Calculated properties

Crystal; System; Theory; Remark; Result
amorphous HfO2 with an OH density of 6.7 nm⁻² and an adsorbed O-Ru(cymene)(chd·H)* left by O-H* + Ru(cymene)(chd); reaction Ru(cymene)(chd·H)* + H2 → RuH(cymene)(chd·H)* + H* (with that H on an atom that held the fragment), 1.19 nm² supercell, gas pressure 10 Pa; transition-state theory on ωB97M-V//r²SCAN+rVV10; "not checked against measurements; a lower path may exist; one patch of a glass that a learned potential made; with estimated vibrations"; decadic logarithm of the rate coefficient in s⁻¹ for reaction out of the adsorbed state at 250 °C -5.3
methylated amorphous SiO2 as a model for SiOCH, with 2.8 Si–CH3 nm⁻² and 1.4 OH nm⁻²; bis(1-dimethylamino-2-propoxo)nickel adsorbed, 1.45 nm² periodic slab model; transition-state theory on r²SCAN+rVV10; "not checked against measurements; one patch of a glass that a learned potential made; the slab may have a lower form"; "Arrhenius activation energy E_a,des for desorption of the intact molecule, T = 250 °C 1.22 eV; log10 of the frequency factor for molecular desorption in s⁻¹ at 250 °C 18.8; log10 of the rate coefficient for molecular desorption in s⁻¹ at 150 °C 4.2; log10 of the rate coefficient for molecular desorption in s⁻¹ at 250 °C 7.0; log10 of the rate coefficient for molecular desorption in s⁻¹ at 350 °C 8.9; log10 of the rate coefficient for molecular desorption in s⁻¹ at 450 °C 10.3"